Calculated properties

Formula; Method; Remark; Result; measured
Fd-3m ZnCr2O4(111) on P63/mmc Sc2O2S(0001); r²SCAN+rVV10 with HSE06 band edges; -; "valence offset (film less substrate) -0.19 eV; conduction offset (film less substrate) 0.82 eV"; -
F-43m InSb(110) covered by Pmmm KAuO2(011); r²SCAN+rVV10 with HSE06 band edges; -; "valence offset (film less substrate) -2.45 eV; conduction offset (film less substrate) 0.36 eV"; -
I41/a CaMoO4(001) on P42/nmc ZrO2(001); r²SCAN+rVV10 with HSE06 band edges; -; "valence offset (film less substrate) -0.33 eV; conduction offset (film less substrate) -1.20 eV"; -
F-43m GaAs(110) covered by P-4m2 InGaP2(100) [zincblende (110)]; HSE06; not checked against measurements; "valence offset (film less substrate) -0.37 eV; conduction offset (film less substrate) 0.09 eV"; "the interface of GaAs with Ga0.5In0.5P: conduction band offset = 0.03 eV (in size); the interface of In0.5Ga0.5P with GaAs: valence band offset = 0.24 eV (in size, capacitance profiling)"
Ibam SiSe2(010) on I-42d CdSnAs2(100); r²SCAN+rVV10 with HSE06 band edges; -; "valence offset (film less substrate) -1.50 eV; conduction offset (film less substrate) 0.96 eV"; -
Fd-3m Ge(110) covered by F-43m CuBr(110), coincidence cell 2; HSE06; this method missed its lab check; "valence offset (film less substrate) -0.55 eV; conduction offset (film less substrate) 0.92 eV"; the interface of Ge with CuBr: valence band offset = 0.7 eV (Ge's edge is the higher, photoemission), conduction band offset = 1.6 eV (in size, photoemission)
F-43m AlSb(100) covered by I4/mmm OsAl2(001); r²SCAN+rVV10 with HSE06 band edges; -; "valence offset (film less substrate) -0.19 eV; conduction offset (film less substrate) -0.71 eV"; -
I4/mmm Ca2ZnN2(001) covered by Cmc21 Rb2Se3(010); r²SCAN+rVV10 with HSE06 band edges; -; "valence offset (film less substrate) -0.87 eV; conduction offset (film less substrate) -0.92 eV"; -
F-43m ZnTe(110) covered by I-42d AgInSe2(110); HSE06; not checked against measurements; "valence offset (film less substrate) -0.42 eV; conduction offset (film less substrate) -1.57 eV"; -
I-42d CuAlS2(101) on P-62m CaP(10-10); r²SCAN+rVV10 with HSE06 band edges; -; "valence offset (film less substrate) -1.28 eV; conduction offset (film less substrate) 0.83 eV"; -
F-43m AlSb(110) covered by I-42d CuAlTe2(110); HSE06; -; valence offset (film less substrate) -0.28 eV; -
Fm-3m RbBr(100) covered by P21/m HfS3(001); r²SCAN+rVV10 with HSE06 band edges; -; "valence offset (film less substrate) 0.07 eV; conduction offset (film less substrate) -3.36 eV"; -
C2/c SrSiO3(10-1) covered by Fm-3m K2PdCl6(100); r²SCAN+rVV10 with HSE06 band edges; -; "valence offset (film less substrate) -0.13 eV; conduction offset (film less substrate) -4.45 eV"; -
P63mc InN(10-10) covered by Fddd Ag2SO4(001); r²SCAN+rVV10 with HSE06 band edges; -; "valence offset (film less substrate) -0.13 eV; conduction offset (film less substrate) 2.35 eV"; -
I-42d CuGaSe2(110) covered by F-43m AlP(110), coincidence cell 2; HSE06; this method missed its lab check; "valence offset (film less substrate) -0.67 eV; conduction offset (film less substrate) 0.22 eV"; -
F-43m ScNiSb(110) covered by P2/c ScTaO4(110); r²SCAN+rVV10 with HSE06 band edges; -; "valence offset (film less substrate) -5.07 eV; conduction offset (film less substrate) 0.36 eV"; -
Cmcm CaSO4(001) covered by C2/c LaNbO4(110); r²SCAN+rVV10 with HSE06 band edges; -; "valence offset (film less substrate) 1.21 eV; conduction offset (film less substrate) -1.75 eV"; -
R-3m UO2F2(0001) covered by Fm-3m MgO(100); r²SCAN+rVV10 with HSE06 band edges; -; "valence offset (film less substrate) 2.46 eV; conduction offset (film less substrate) 4.84 eV"; -
P63mc GaN(10-10) on Fm-3m ZrO2(111); r²SCAN+rVV10 with HSE06 band edges; -; "valence offset (film less substrate) 1.54 eV; conduction offset (film less substrate) -0.26 eV"; the interface of GaN with ZrO2: valence band offset = 1 eV (GaN's edge is the higher, film, ZrO2 by atomic layer deposition, XPS), conduction band offset = 1.2 eV (ZrO2's edge is the higher, film, ZrO2 by atomic layer deposition, XPS)
Fm-3m BaSe(100) on P41212 TeO2(101); r²SCAN+rVV10 with HSE06 band edges; -; "valence offset (film less substrate) 1.76 eV; conduction offset (film less substrate) 0.30 eV"; -
Pbca HfO2(010) covered by Pna21 ZnGeN2(010); r²SCAN+rVV10 with HSE06 band edges; -; "valence offset (film less substrate) 1.45 eV; conduction offset (film less substrate) -1.30 eV"; -
R-3m GeSb2Te4(0001) on P-3m1 MgO2H2(0001); r²SCAN+rVV10 with HSE06 band edges; -; valence offset (film less substrate) 1.26 eV; -
I4mm BaSrTi2O6(110) [perovskite (100)] covered by P4/nmm LiOH(001); r²SCAN+rVV10 with HSE06 band edges; -; "valence offset (film less substrate) -1.09 eV; conduction offset (film less substrate) 1.79 eV"; -
Pnma Ba3GeO(010) on I41/a AgTcO4(001); r²SCAN+rVV10 with HSE06 band edges; -; "valence offset (film less substrate) 2.58 eV; conduction offset (film less substrate) 0.65 eV"; -